First-principles data

Cr2V4O13 in P21/c was studied in r2SCAN+U, where its distance to the next valence band of its spin equals 0.01 eV.